DFT results

Formula & Symmetry & Case & Theory & Remark & Result \\
\hline
Ba$_{3}$UVS$_{6}$ & R$\bar{3}$c & evaluated at temperature T = 300 K & r2SCAN+rVV10 & - & frequency at which the normalised accumulated lattice thermal conductivity for 100 nm crystallites reaches 50% 47 cm^-1; frequency at which the normalised accumulated lattice thermal conductivity for 100 nm crystallites reaches 90% 117 cm^-1 \\
ScSnF$_{7}$ & P2$_{1}$ & - & r²SCAN & without LO-TO splitting & highest optical phonon frequency at Γ 650 cm^-1 \\